First-principles data

| crystal | space group | theory | remark | SrZrO₃–SrPbO₃ mixing energy (Pnma endmembers as reference) [meV per atom] |
|---|---|---|---|---|
| Sr₂ZrPbO₆ | No. 14 | mBEEF | doubtful: it includes the strain energy of another functional's geometry | 1.977 |